Calculated properties

Calculations on hexagonal pentavanadium trisilicide with PBEsol, harmonic yield a lowest optical phonon at Γ (negative if imaginary) by PBEsol of -54 cm⁻¹, a highest phonon at Γ without the LO shift by PBEsol of 492 cm⁻¹, a lowest phonon among the waves that double the cell (negative if imaginary) by PBEsol of 29 cm⁻¹, a most imaginary phonon (negative, or 0 if there is none) by PBEsol of -54 cm⁻¹ and a top of the phonon spectrum by PBEsol of 492 cm⁻¹.